wurtzite BeSe was studied in r²SCAN, where its crystallographic density Dx equals 4.24 g/cm3, its E_compound − E_competing phases equals 7 meV atom⁻¹ and its cohesive energy Ec equals 4.09 eV/atom. When BeSe (F-43m) is measured, the cohesive energy is 725 kJ/mol (heats of formation). When BeSe (sphalerite, F-43m) is measured, the density is 4.315 g/cm³.